{"compound": "a single Cu adatom on Cu(111) with Mn in a quarter of its top layer", "method": "r²SCAN+rVV10", "remark": "not checked against measurements; the added element's arrangement is assumed", "lowest hopping diffusion barrier [eV]": 0.411}